underdense amorphous InGaZnO4 of density 5.24 g/cm³, O atom (bonded to 3 In; 3.79 Å from the defect) at an O vacancy (charge 0; the missing O was bonded to 1 In and 2 Zn; nearest metals In at 1.7 Å, Zn at 1.7 Å, Zn at 2.9 Å, Ga at 3.1 Å and Ga at 3.3 Å) by HSE06 on r2SCAN geometries (remark: such values missed their lab check; a learned potential made the glass) → quadrupole coupling C_Q of ¹⁷O 5.07 MHz
indium zinc oxide (amorphous, 1 In per 1 Zn), O atom (bonded to 4 Zn; 2.96 Å from the defect) at an O vacancy holding one H (charge +1; as H on metal; the missing O was bonded to 2 In and 1 Zn; nearest metals Zn at 1.9 Å, In at 1.9 Å, In at 2.1 Å, Zn at 3.4 Å and Zn at 3.5 Å) by HSE06 on r2SCAN geometries (remark: such values missed their lab check; a learned potential made the glass) → quadrupole coupling C_Q of ¹⁷O -1.73 MHz
amorphous mixed oxide of indium, gallium and zinc in the atomic proportions 5:1:3, O atom (bonded to 3 In; 1.51 Å from the defect) at interstitial H (charge -1; as a hydroxyl; nearest metals Zn at 2.4 Å, In at 2.6 Å, In at 2.7 Å, In at 2.7 Å and In at 2.8 Å) by LAK on r2SCAN geometries (remark: such values missed their lab check; a learned potential made the glass; it may ionize in a larger cell; metals trap two of the electrons, and in HSE06 such forms are almost never as stable as charge +1) → quadrupole coupling C_Q of ¹⁷O 3.41 MHz
gallium zinc oxide (amorphous, 1 Ga per 5 Zn), O atom (bonded to 4 Zn; 2.85 Å from the defect) at an O vacancy holding two H (charge 0; as two H on metals; the missing O was bonded to 2 Ga and 1 Zn; nearest metals Ga at 1.7 Å, Zn at 1.9 Å, Ga at 2.9 Å, Zn at 3.4 Å and Zn at 3.6 Å) by LAK on r2SCAN geometries (remark: such values missed their lab check; a learned potential made the glass; includes a lasting rearrangement of the glass) → quadrupole coupling C_Q of ¹⁷O 1.72 MHz
amorphous In-Ga-Zn oxide (In:Ga:Zn = 4:1:1), O atom (bonded to 2 In and 1 Ga at 1.82 to 2.34 Å), defect-free, quenched sample 3 by r2SCAN with semicore states (remark: such values missed their lab check; a learned potential made the glass) → quadrupole coupling C_Q of ¹⁷O -3.84 MHz
amorphous mixed oxide of indium, gallium and zinc in the atomic proportions 5:1:6, O atom (bonded to 3 In and 1 Zn; 2.58 Å from the defect) at an O vacancy holding one H (charge +1; as H on metal; the missing O was bonded to 1 In, 1 Ga and 1 Zn; nearest metals Zn at 1.8 Å, Ga at 2.0 Å, In at 2.7 Å, Zn at 3.3 Å and Zn at 3.4 Å) by HSE06 on r2SCAN geometries (remark: such values missed their lab check; a learned potential made the glass) → quadrupole coupling C_Q of ¹⁷O -1.51 MHz
amorphous In-Ga-Zn oxide (In:Ga:Zn = 4:2:3), O atom (bonded to 3 In and 1 Ga; to 2 In and 1 Ga without the defect; 2.97 Å from the defect) at interstitial H (charge +1; as a hydroxyl; nearest metals Zn at 2.4 Å, In at 2.5 Å, Zn at 2.6 Å, In at 2.7 Å and Ga at 3.0 Å) by LAK on r2SCAN geometries (remark: such values missed their lab check; a learned potential made the glass) → quadrupole coupling C_Q of ¹⁷O -1.92 MHz
amorphous mixed oxide of indium, gallium and zinc in the atomic proportions 1:3:6, O atom (bonded to 4 Zn; 3.80 Å from the defect) at interstitial H (charge +1; as a hydroxyl; nearest metals Zn at 2.4 Å, Zn at 2.5 Å, Zn at 2.5 Å, Zn at 2.6 Å and Ga at 2.8 Å) by LAK on r2SCAN geometries (remark: such values missed their lab check; a learned potential made the glass) → quadrupole coupling C_Q of ¹⁷O 3.05 MHz
gallium zinc oxide (amorphous, 2 Ga per 1 Zn), O atom (bonded to 1 Ga and 2 Zn; 3.25 Å from the defect) at an O vacancy (charge +2; the missing O was bonded to 1 Ga and 2 Zn; nearest metals Ga at 1.9 Å, Zn at 2.9 Å, Ga at 2.9 Å, Zn at 3.0 Å and Zn at 3.1 Å) by r2SCAN meta-GGA (remark: such values missed their lab check; a learned potential made the glass) → quadrupole coupling C_Q of ¹⁷O 3.81 MHz, field-gradient asymmetry η 0.71
indium gallium oxide (amorphous, 1 In per 5 Ga), O atom (bonded to 1 In and 2 Ga at 1.81 to 2.21 Å), quenched structure 2, no defects by LAK on r2SCAN geometries (remark: such values missed their lab check; a learned potential made the glass) → quadrupole coupling C_Q of ¹⁷O 4.01 MHz
indium gallium oxide (amorphous, 3 In per 1 Ga), O atom (bonded to 1 In and 2 Ga; 3.42 Å from the defect) at an O vacancy (charge +2; the missing O was bonded to 2 In and 1 Ga; nearest metals In at 2.4 Å, In at 2.5 Å, Ga at 3.0 Å, In at 3.2 Å and Ga at 3.4 Å) by LAK on r2SCAN geometries (remark: such values missed their lab check; a learned potential made the glass; the sign means little, as η is near 1) → quadrupole coupling C_Q of ¹⁷O 4.89 MHz
amorphous mixed oxide of indium, gallium and zinc in the atomic proportions 2:1:2, O atom (bonded to 2 In, 1 Ga and 1 Zn at 1.87 to 2.51 Å), quenched structure 2, no defects by r2SCAN with semicore states (remark: such values missed their lab check; a learned potential made the glass) → quadrupole coupling C_Q of ¹⁷O -1.98 MHz
indium gallium oxide (amorphous, 1 In per 2 Ga), O atom (bonded to 1 In and 3 Ga; to 1 In and 2 Ga without the defect; 3.75 Å from the defect) at an O vacancy (charge +2; the missing O was bonded to 2 In and 2 Ga; nearest metals In at 2.1 Å, Ga at 2.4 Å, Ga at 2.5 Å, In at 2.5 Å and Ga at 3.6 Å) by HSE06 on r2SCAN geometries (remark: such values missed their lab check; a learned potential made the glass) → quadrupole coupling C_Q of ¹⁷O 2.71 MHz
am-Ga2O3, O atom (bonded to 3 Ga; 2.50 Å from the defect) at interstitial H (charge -1; as H on metal; nearest metals Ga at 1.6 Å, Ga at 2.2 Å, Ga at 2.5 Å, Ga at 2.6 Å and Ga at 3.2 Å) by r2SCAN meta-GGA (remark: such values missed their lab check; a learned potential made the glass; usually not the lowest form at this charge; includes a lasting rearrangement of the glass) → quadrupole coupling C_Q of ¹⁷O 5.89 MHz, field-gradient asymmetry η 0.08
amorphous mixed oxide of indium, gallium and zinc in the atomic proportions 1:2:1, O atom (bonded to 1 In and 2 Ga; 3.50 Å from the defect) at interstitial H (charge -1; as a hydroxyl; nearest metals In at 2.5 Å, In at 2.6 Å, In at 2.6 Å, Ga at 2.9 Å and In at 3.0 Å) by LAK on r2SCAN geometries (remark: such values missed their lab check; a learned potential made the glass; it may ionize in a larger cell; metals trap two of the electrons, and in HSE06 such forms are almost never as stable as charge +1; includes a lasting rearrangement of the glass) → quadrupole coupling C_Q of ¹⁷O 5.38 MHz